Relaxed structures from a DFT study of Al on Si's site at the C core of the Frank partial of vacancy type in SiC (P63mc)

They can include metastable forms and reference structures, such as a clean host or a free molecule. Learned potentials proposed many of the starting structures, and made any amorphous part.

The defect in the dipole's cell (AlC360Si359, charge -1), relaxed in r2SCAN:
720
Lattice="15.9459 -19.0004 0.0069 16.0182 19.0004 0.1043 0 0 12.3107" pbc="T T T"
Si 19.472 -8.433 0.049
C 21.251 -8.993 0.051
C 14.197 -6.488 0.05
C 19.48 -6.545 0.071
Si 15.981 -5.929 0.068
Si 21.235 -5.865 0.074
C 16.032 -4.058 0.104
C 21.253 -3.999 0.094
C 10.715 -3.711 0.066
Si 17.795 -3.437 0.109
Si 12.55 -3.336 0.102
C 17.875 -1.564 0.149
C 8.985 2.859 0.119
Si 21.248 3.991 0.147
C 10.688 5.601 0.115
Si 7.115 5.75 0.066
C 16.01 5.929 0.123
C 21.276 5.852 0.107
Si 12.454 6.37 0.118
Si 17.77 6.572 0.115
C 7.125 7.659 0.063
C 12.467 8.251 0.096
C 17.768 8.463 0.091
Si 10.658 8.679 0.086
Si 15.991 9.078 0.091
C 10.662 10.562 0.064
C 12.697 -1.512 0.184
Si 10.983 -0.871 0.228
Si 16.133 -0.935 0.16
Si 21.359 -0.914 0.15
C 16.126 0.93 0.192
Si 14.388 1.549 0.206
Si 19.54 1.551 0.222
C 14.294 3.409 0.161
C 19.493 3.422 0.156
Si 10.726 3.737 0.152
Si 16.031 4.056 0.152
C 11.036 0.917 0.289
C 21.276 0.916 0.304
Si 9.2 1.003 0.384
Al 6.361 0.243 1.199
C 25.256 0.461 1.346
C 8.002 -3.322 1.408
C 2.615 -2.914 1.447
Si 4.445 -2.288 1.425
C 4.405 -0.383 1.362
Si 0.784 0.321 1.427
C 16.78 -16.753 1.471
C 18.616 -14.197 1.522
C 13.232 -14.037 1.501
Si 15.032 -13.489 1.514
Si 20.406 -13.511 1.549
C 15.041 -11.569 1.543
C 9.73 -11.098 1.519
Si 13.286 -10.822 1.537
C 7.944 -8.387 1.502
Si 11.513 -8.146 1.539
C 6.165 -5.673 1.479
Si 7.971 -5.217 1.464
Si 24.228 -1.104 1.539
C 30.884 -0.307 1.538
Si 27.183 0.531 1.479
C 6.355 2.386 1.496
Si 2.669 2.875 1.473
C 20.399 -11.579 1.574
Si 18.607 -10.994 1.562
C 18.597 -9.093 1.581
C 13.266 -8.93 1.555
C 23.924 -8.746 1.6
Si 16.829 -8.455 1.577
Si 22.117 -8.305 1.596
C 16.844 -6.566 1.603
C 22.117 -6.436 1.61
C 11.521 -6.266 1.557
Si 18.609 -5.936 1.613
Si 13.339 -5.831 1.592
Si 23.865 -5.712 1.6
C 18.647 -4.063 1.642
C 13.4 -3.983 1.638
C 23.843 -3.891 1.597
Si 15.182 -3.417 1.649
Si 20.396 -3.404 1.641
Si 9.815 -3.013 1.607
Si 25.497 -2.978 1.592
C 29.105 -2.935 1.567
C 27.364 2.521 1.563
Si 29.187 3.026 1.576
Si 8.023 3.32 1.629
Si 23.877 3.802 1.577
C 8.035 5.233 1.617
C 23.932 5.647 1.589
Si 25.754 6.005 1.602
Si 9.774 6.097 1.645
Si 20.414 6.51 1.644
C 9.797 7.983 1.627
Si 7.981 8.374 1.605
C 15.123 8.421 1.634
C 20.417 8.392 1.622
Si 23.994 8.726 1.609
Si 13.328 8.939 1.63
Si 18.655 9.079 1.626
C 13.318 10.839 1.608
C 18.641 10.976 1.607
Si 11.51 11.296 1.601
Si 22.202 11.421 1.604
Si 16.856 11.633 1.604
C 11.494 13.212 1.589
C 16.836 13.551 1.584
Si 13.216 14.086 1.581
Si 18.634 14.175 1.578
Si 14.968 16.754 1.555
C 15.28 -1.553 1.697
C 20.492 -1.543 1.683
Si 13.549 -0.916 1.722
Si 18.732 -0.937 1.693
Si 16.958 1.562 1.73
C 11.679 3.319 1.702
C 16.896 3.439 1.694
C 22.092 3.36 1.69
Si 13.407 3.987 1.694
Si 18.641 4.056 1.69
C 13.371 5.839 1.662
C 18.641 5.932 1.658
Si 15.124 6.535 1.658
C 9.953 -1.184 1.793
C 13.567 0.926 1.753
C 18.697 0.928 1.75
Si 11.821 1.503 1.802
Si 22.167 1.515 1.882
C 8.749 -0.087 2.048
C 7.306 -0.614 2.668
Si 24.477 1.276 2.832
Si 7.185 -2.501 2.906
Si 3.556 0.293 2.909
C 14.038 -16.692 3.006
Si 15.875 -16.099 3.015
C 15.912 -14.172 3.048
Si 12.382 -13.297 3.044
Si 8.846 -7.847 3.042
C 8.833 -5.952 3.022
Si 5.312 -4.94 3.01
C 5.343 -3.008 2.972
C 1.697 -0.326 2.965
C 28.054 -0.27 3.041
C 3.586 2.238 3.002
Si 5.412 2.928 3.022
Si 17.714 -13.556 3.063
C 17.716 -11.634 3.094
C 12.383 -11.383 3.071
Si 15.943 -10.969 3.088
Si 21.262 -10.883 3.123
Si 10.637 -10.567 3.061
C 15.935 -9.073 3.109
C 21.251 -8.993 3.13
C 10.6 -8.678 3.072
Si 14.178 -8.365 3.101
Si 19.472 -8.433 3.126
Si 24.798 -8.042 3.14
C 14.197 -6.488 3.128
C 19.481 -6.545 3.149
C 24.799 -6.17 3.138
Si 15.981 -5.929 3.145
Si 10.66 -5.57 3.096
Si 26.52 -5.27 3.134
C 10.711 -3.709 3.144
Si 22.991 -3.317 3.136
C 26.491 -3.34 3.128
Si 28.156 -2.335 3.101
C 23.155 -1.42 3.11
Si 29.957 0.355 3.074
C 24.697 3.094 3.095
Si 26.543 3.326 3.112
C 5.375 4.895 3.089
C 26.601 5.248 3.136
Si 7.115 5.75 3.143
Si 23.074 6.331 3.14
C 7.125 7.66 3.143
C 23.076 8.205 3.147
C 10.662 10.562 3.143
C 21.303 10.847 3.144
C 15.973 10.98 3.148
Si 14.173 11.551 3.143
Si 19.538 11.589 3.142
C 14.144 13.492 3.123
C 19.526 13.505 3.121
Si 15.926 14.187 3.118
C 15.896 16.114 3.098
Si 17.723 16.75 3.085
Si 21.235 -5.865 3.152
C 16.032 -4.059 3.181
C 21.253 -3.999 3.172
Si 17.795 -3.437 3.187
Si 12.547 -3.336 3.18
C 17.875 -1.564 3.227
Si 16.134 -0.935 3.237
Si 21.359 -0.914 3.228
C 8.99 2.867 3.192
C 14.295 3.409 3.238
C 19.493 3.422 3.233
Si 10.728 3.741 3.228
Si 21.248 3.991 3.225
Si 16.031 4.056 3.229
C 10.689 5.604 3.192
C 16.01 5.93 3.2
C 21.276 5.852 3.184
Si 12.455 6.372 3.196
Si 17.77 6.572 3.193
C 12.468 8.252 3.174
C 17.768 8.463 3.169
Si 10.659 8.679 3.163
Si 21.321 8.959 3.157
Si 15.991 9.077 3.169
C 12.691 -1.511 3.262
Si 10.975 -0.87 3.305
C 16.126 0.93 3.269
Si 14.388 1.549 3.282
Si 19.54 1.552 3.299
C 11.04 0.917 3.366
C 21.276 0.916 3.381
Si 9.213 1.019 3.465
Si 6.373 0.201 4.272
C 4.491 -0.361 4.422
C 25.256 0.461 4.423
C 16.78 -16.753 4.549
Si 7.971 -5.225 4.545
C 8 -3.333 4.493
C 2.624 -2.903 4.524
Si 4.458 -2.305 4.494
Si 0.783 0.322 4.505
Si 2.668 2.875 4.545
C 18.616 -14.198 4.6
C 13.232 -14.037 4.579
Si 15.032 -13.488 4.591
Si 20.404 -13.51 4.628
C 15.041 -11.569 4.621
C 9.73 -11.098 4.596
Si 18.606 -10.994 4.641
Si 13.286 -10.822 4.614
C 13.266 -8.93 4.633
C 7.945 -8.387 4.58
Si 11.513 -8.146 4.617
C 11.521 -6.266 4.635
C 6.164 -5.676 4.556
C 29.106 -2.935 4.645
Si 24.228 -1.104 4.616
C 30.883 -0.307 4.618
Si 27.183 0.531 4.557
C 6.351 2.291 4.554
C 27.364 2.521 4.641
Si 14.969 16.754 4.633
C 20.398 -11.579 4.655
C 18.597 -9.093 4.659
C 23.924 -8.747 4.679
Si 16.829 -8.455 4.655
Si 22.118 -8.305 4.673
C 16.844 -6.566 4.681
C 22.117 -6.436 4.688
Si 18.61 -5.936 4.691
Si 13.339 -5.831 4.669
Si 23.865 -5.712 4.678
C 18.647 -4.063 4.719
C 13.4 -3.983 4.714
C 23.843 -3.891 4.675
Si 15.183 -3.417 4.726
Si 20.397 -3.404 4.719
Si 9.813 -3.013 4.686
Si 25.497 -2.978 4.67
Si 29.187 3.026 4.653
Si 8.036 3.303 4.705
Si 23.877 3.801 4.655
C 8.029 5.22 4.695
C 23.932 5.647 4.666
C 13.372 5.84 4.739
C 18.641 5.932 4.736
Si 25.754 6.005 4.679
Si 9.775 6.094 4.722
Si 15.124 6.535 4.735
Si 20.415 6.51 4.721
C 9.796 7.98 4.705
Si 7.981 8.373 4.683
C 15.123 8.422 4.712
C 20.417 8.392 4.7
Si 23.994 8.726 4.687
Si 13.328 8.939 4.708
Si 18.655 9.079 4.704
C 13.318 10.839 4.686
C 18.641 10.976 4.685
Si 11.51 11.296 4.679
Si 22.201 11.419 4.681
Si 16.857 11.634 4.682
C 11.494 13.212 4.667
C 16.839 13.555 4.661
Si 13.216 14.087 4.659
Si 18.638 14.176 4.654
C 15.28 -1.553 4.773
C 20.492 -1.543 4.76
Si 13.55 -0.916 4.797
Si 18.733 -0.937 4.77
C 13.57 0.926 4.83
C 18.697 0.928 4.828
Si 16.959 1.562 4.807
C 11.68 3.321 4.779
C 16.897 3.439 4.772
C 22.092 3.36 4.768
Si 13.408 3.988 4.772
Si 18.641 4.056 4.768
C 9.949 -1.181 4.875
Si 11.826 1.505 4.878
Si 22.167 1.515 4.959
C 8.766 -0.068 5.123
C 7.282 -0.555 5.695
Si 24.477 1.276 5.909
C 5.347 -3.004 6.049
Si 7.185 -2.51 5.979
C 1.716 -0.324 6.034
Si 3.572 0.303 5.991
C 14.038 -16.691 6.083
Si 15.874 -16.099 6.092
C 15.912 -14.172 6.126
Si 17.713 -13.557 6.141
Si 12.382 -13.297 6.122
C 12.383 -11.383 6.149
Si 10.637 -10.568 6.138
C 10.6 -8.679 6.149
Si 8.847 -7.849 6.12
C 8.835 -5.954 6.1
Si 5.314 -4.944 6.087
C 28.054 -0.27 6.119
C 3.587 2.237 6.078
Si 5.408 2.905 6.1
C 17.715 -11.635 6.172
Si 15.942 -10.969 6.165
Si 21.263 -10.883 6.2
C 15.935 -9.073 6.186
C 21.252 -8.994 6.208
Si 14.178 -8.366 6.179
Si 19.473 -8.434 6.204
Si 24.798 -8.042 6.218
C 14.197 -6.488 6.205
C 19.481 -6.545 6.227
C 24.799 -6.17 6.216
Si 15.982 -5.929 6.223
Si 21.235 -5.865 6.23
Si 10.662 -5.571 6.173
Si 26.521 -5.27 6.212
C 21.253 -3.999 6.249
C 10.713 -3.709 6.221
Si 22.991 -3.317 6.213
C 26.491 -3.34 6.206
Si 28.156 -2.334 6.179
C 23.155 -1.421 6.187
Si 29.957 0.355 6.152
C 24.697 3.094 6.172
Si 26.543 3.326 6.19
C 5.381 4.875 6.158
C 26.6 5.248 6.214
Si 7.116 5.744 6.221
Si 23.074 6.331 6.217
C 7.125 7.655 6.22
C 23.076 8.204 6.224
C 17.768 8.464 6.247
Si 10.658 8.678 6.241
Si 21.321 8.959 6.235
Si 15.991 9.078 6.247
C 10.662 10.561 6.22
C 21.303 10.847 6.223
C 15.974 10.981 6.225
Si 14.174 11.551 6.22
Si 19.538 11.589 6.22
C 14.146 13.493 6.201
C 19.528 13.507 6.199
Si 15.929 14.189 6.196
C 15.9 16.117 6.175
Si 17.729 16.752 6.163
C 16.033 -4.059 6.258
Si 17.795 -3.437 6.264
Si 12.55 -3.336 6.257
C 17.876 -1.564 6.304
C 12.695 -1.512 6.338
Si 16.135 -0.935 6.313
Si 21.359 -0.914 6.306
C 16.128 0.93 6.346
C 8.991 2.864 6.273
C 14.295 3.409 6.316
C 19.493 3.422 6.311
Si 10.732 3.742 6.306
Si 21.248 3.991 6.302
Si 16.032 4.056 6.307
C 10.689 5.603 6.27
C 16.011 5.93 6.278
C 21.276 5.852 6.262
Si 12.456 6.372 6.273
Si 17.77 6.572 6.271
C 12.467 8.252 6.252
Si 10.982 -0.871 6.382
C 11.048 0.918 6.443
Si 14.39 1.55 6.359
Si 19.539 1.551 6.377
C 21.276 0.916 6.459
Si 9.225 1.022 6.548
Si 6.359 0.229 7.371
C 4.493 -0.356 7.504
C 25.255 0.461 7.501
C 16.782 -16.753 7.626
C 6.166 -5.673 7.634
Si 7.973 -5.222 7.62
C 8.002 -3.318 7.566
C 2.628 -2.9 7.602
Si 4.461 -2.303 7.577
Si 0.792 0.323 7.582
Si 27.183 0.531 7.634
C 6.349 2.288 7.635
Si 2.668 2.875 7.626
C 18.617 -14.2 7.676
C 13.232 -14.037 7.656
Si 15.031 -13.488 7.669
Si 20.407 -13.519 7.703
C 15.041 -11.569 7.698
C 20.4 -11.586 7.729
C 9.73 -11.098 7.674
Si 18.607 -10.996 7.717
Si 13.286 -10.822 7.692
C 18.598 -9.095 7.736
C 13.266 -8.93 7.71
Si 16.83 -8.456 7.732
C 7.944 -8.388 7.658
Si 11.514 -8.147 7.694
C 11.523 -6.267 7.711
Si 13.34 -5.832 7.746
Si 25.497 -2.978 7.747
C 29.107 -2.934 7.722
Si 24.228 -1.104 7.694
C 30.889 -0.306 7.693
C 27.363 2.521 7.718
Si 29.187 3.026 7.731
Si 23.877 3.801 7.733
C 23.932 5.647 7.744
C 11.495 13.212 7.744
C 16.841 13.556 7.739
Si 13.217 14.087 7.736
Si 18.64 14.177 7.733
Si 14.971 16.755 7.711
C 23.924 -8.748 7.756
Si 22.118 -8.305 7.751
C 16.845 -6.567 7.759
C 22.117 -6.436 7.765
Si 18.61 -5.936 7.769
Si 23.865 -5.712 7.756
C 18.647 -4.063 7.797
C 13.403 -3.984 7.79
C 23.843 -3.891 7.753
Si 15.184 -3.418 7.803
Si 20.396 -3.404 7.797
Si 9.82 -3.012 7.763
C 15.283 -1.554 7.85
C 20.492 -1.543 7.838
Si 18.732 -0.937 7.848
Si 8.038 3.303 7.787
C 16.896 3.438 7.85
C 22.092 3.36 7.845
Si 13.409 3.988 7.85
Si 18.641 4.056 7.846
C 8.029 5.217 7.773
C 13.372 5.84 7.817
C 18.641 5.932 7.814
Si 25.754 6.005 7.757
Si 9.775 6.093 7.801
Si 15.124 6.535 7.813
Si 20.415 6.51 7.799
C 9.796 7.979 7.783
Si 7.98 8.372 7.76
C 15.123 8.422 7.79
C 20.417 8.392 7.778
Si 23.993 8.725 7.765
Si 13.328 8.939 7.786
Si 18.655 9.079 7.781
C 13.319 10.84 7.763
C 18.641 10.977 7.763
Si 11.51 11.296 7.757
Si 22.202 11.419 7.759
Si 16.858 11.635 7.76
Si 13.555 -0.916 7.873
C 13.573 0.926 7.907
C 18.697 0.928 7.906
Si 16.959 1.562 7.885
C 11.681 3.32 7.857
C 9.96 -1.181 7.95
Si 11.832 1.505 7.956
Si 22.167 1.515 8.037
C 8.775 -0.068 8.186
C 7.293 -0.555 8.749
Si 24.476 1.276 8.987
C 5.35 -2.999 9.127
Si 7.189 -2.503 9.062
C 1.717 -0.324 9.112
Si 3.572 0.305 9.081
C 14.039 -16.691 9.16
Si 15.875 -16.098 9.17
C 15.912 -14.172 9.203
Si 17.713 -13.557 9.219
Si 12.382 -13.297 9.2
C 17.716 -11.636 9.249
C 12.383 -11.383 9.226
Si 15.942 -10.969 9.243
Si 10.637 -10.568 9.216
C 10.601 -8.678 9.227
Si 8.847 -7.848 9.196
C 8.836 -5.954 9.175
Si 10.663 -5.573 9.249
Si 5.316 -4.941 9.166
C 28.054 -0.27 9.195
Si 29.958 0.356 9.228
C 3.587 2.238 9.158
Si 5.408 2.906 9.188
C 5.381 4.875 9.236
Si 17.73 16.753 9.244
Si 21.263 -10.884 9.276
C 15.935 -9.073 9.264
C 21.252 -8.994 9.284
Si 14.178 -8.366 9.256
Si 19.473 -8.434 9.282
Si 24.798 -8.042 9.295
C 14.197 -6.488 9.283
C 19.481 -6.545 9.304
C 24.799 -6.17 9.293
Si 15.982 -5.929 9.301
Si 21.235 -5.865 9.307
Si 26.521 -5.27 9.29
C 16.033 -4.059 9.336
C 21.253 -3.999 9.327
C 10.717 -3.712 9.295
Si 17.795 -3.437 9.342
Si 12.553 -3.338 9.333
Si 22.991 -3.317 9.291
C 26.491 -3.34 9.283
Si 28.156 -2.334 9.256
C 23.155 -1.42 9.265
C 24.697 3.094 9.25
Si 26.543 3.326 9.267
C 26.601 5.248 9.292
C 10.688 5.602 9.348
Si 7.116 5.744 9.3
C 21.276 5.852 9.34
Si 23.074 6.331 9.295
Si 17.77 6.572 9.349
C 7.125 7.655 9.297
C 23.076 8.205 9.302
C 12.467 8.251 9.329
C 17.768 8.464 9.325
Si 10.658 8.678 9.319
Si 21.321 8.959 9.313
Si 15.991 9.078 9.324
C 10.662 10.561 9.298
C 21.304 10.848 9.301
C 15.974 10.981 9.303
Si 14.174 11.552 9.298
Si 19.539 11.591 9.298
C 14.146 13.493 9.278
C 19.53 13.509 9.277
Si 15.929 14.189 9.275
C 15.901 16.118 9.253
C 17.876 -1.564 9.382
C 12.704 -1.513 9.413
Si 16.134 -0.935 9.392
Si 21.359 -0.914 9.383
C 16.127 0.93 9.425
Si 14.389 1.549 9.438
C 8.99 2.86 9.352
C 14.295 3.409 9.394
C 19.493 3.422 9.389
Si 10.732 3.74 9.385
Si 21.248 3.991 9.38
Si 16.031 4.056 9.385
C 16.011 5.929 9.356
Si 12.455 6.371 9.351
Si 10.995 -0.872 9.457
C 11.052 0.917 9.517
C 21.276 0.916 9.537
Si 19.539 1.551 9.455
Si 9.229 1.014 9.622
Si 6.369 0.213 10.465
C 8.01 -3.329 10.638
C 4.493 -0.356 10.589
C 25.256 0.461 10.578
C 16.781 -16.752 10.703
C 13.232 -14.037 10.734
Si 15.032 -13.488 10.747
C 7.945 -8.386 10.735
C 6.167 -5.672 10.713
Si 7.975 -5.223 10.696
C 2.628 -2.9 10.68
Si 4.464 -2.299 10.66
Si 0.784 0.323 10.659
Si 27.183 0.531 10.712
C 6.349 2.292 10.719
Si 2.67 2.875 10.709
C 18.616 -14.198 10.753
Si 20.405 -13.511 10.78
C 15.041 -11.569 10.776
C 20.398 -11.58 10.804
C 9.73 -11.098 10.752
Si 18.606 -10.994 10.794
Si 13.286 -10.822 10.77
C 18.597 -9.093 10.814
C 13.266 -8.93 10.788
C 23.924 -8.747 10.833
Si 16.829 -8.455 10.81
Si 22.118 -8.305 10.828
Si 11.514 -8.146 10.772
C 16.844 -6.566 10.836
C 22.117 -6.436 10.843
C 11.522 -6.266 10.789
Si 18.609 -5.936 10.846
Si 13.34 -5.831 10.824
Si 23.865 -5.712 10.833
C 23.843 -3.891 10.83
Si 9.825 -3.016 10.837
Si 25.497 -2.978 10.825
C 29.106 -2.934 10.799
Si 24.228 -1.104 10.772
C 30.884 -0.306 10.768
C 27.364 2.521 10.796
Si 29.187 3.026 10.809
Si 23.877 3.802 10.811
C 23.932 5.647 10.822
Si 25.754 6.005 10.835
Si 7.981 8.373 10.838
Si 23.994 8.726 10.842
C 13.318 10.839 10.84
C 18.642 10.977 10.841
Si 11.51 11.296 10.834
Si 22.202 11.421 10.837
Si 16.858 11.635 10.838
C 11.495 13.212 10.822
C 16.841 13.556 10.817
Si 13.216 14.087 10.814
Si 18.641 14.179 10.812
Si 14.969 16.755 10.788
C 18.647 -4.063 10.875
C 13.401 -3.983 10.87
Si 15.183 -3.417 10.881
Si 20.396 -3.404 10.874
C 15.282 -1.554 10.929
C 20.492 -1.543 10.916
Si 18.732 -0.937 10.926
Si 8.036 3.302 10.867
C 11.679 3.319 10.936
C 16.896 3.438 10.928
C 22.092 3.36 10.923
Si 13.408 3.987 10.928
Si 18.641 4.056 10.923
C 8.029 5.219 10.85
C 13.372 5.839 10.895
C 18.641 5.932 10.891
Si 9.774 6.093 10.879
Si 15.124 6.535 10.891
Si 20.415 6.51 10.877
C 9.796 7.98 10.86
C 15.123 8.421 10.867
C 20.417 8.392 10.855
Si 13.328 8.939 10.864
Si 18.655 9.08 10.859
C 9.98 -1.189 11.016
Si 13.552 -0.916 10.954
C 13.569 0.926 10.987
C 18.697 0.928 10.984
Si 11.825 1.503 11.038
Si 16.958 1.562 10.964
Si 22.167 1.515 11.115
C 8.793 -0.092 11.243
C 7.339 -0.601 11.777
Si 7.193 -2.491 12.124
Si 24.477 1.276 12.065
C 14.038 -16.692 12.238
Si 15.875 -16.099 12.248
Si 5.316 -4.934 12.245
C 5.349 -2.995 12.207
C 1.697 -0.324 12.182
Si 3.558 0.296 12.172
C 3.588 2.24 12.239
C 15.912 -14.172 12.281
Si 17.714 -13.556 12.297
Si 12.382 -13.297 12.278
C 17.716 -11.634 12.326
C 12.383 -11.383 12.304
Si 15.943 -10.969 12.32
Si 10.637 -10.567 12.294
C 15.935 -9.073 12.342
C 10.6 -8.678 12.304
Si 14.178 -8.365 12.334
Si 8.847 -7.847 12.275
C 8.835 -5.952 12.254
Si 10.662 -5.571 12.329
Si 28.156 -2.335 12.333
C 23.155 -1.421 12.343
C 28.054 -0.27 12.273
Si 29.957 0.355 12.306
Si 5.413 2.925 12.278
C 24.697 3.094 12.328
Si 26.543 3.326 12.345
C 5.376 4.894 12.307
C 15.897 16.115 12.33
Si 17.725 16.752 12.322
Si 21.262 -10.883 12.353
Si 24.798 -8.042 12.373
C 24.799 -6.17 12.371
Si 26.52 -5.27 12.367
Si 22.991 -3.317 12.369
C 26.491 -3.34 12.361
C 26.601 5.248 12.369
Si 23.074 6.332 12.373
C 23.076 8.205 12.38
Si 21.321 8.96 12.39
C 21.304 10.848 12.378
C 15.973 10.98 12.38
Si 14.173 11.551 12.375
Si 19.539 11.591 12.376
C 14.145 13.492 12.356
C 19.529 13.509 12.355
Si 15.927 14.188 12.352
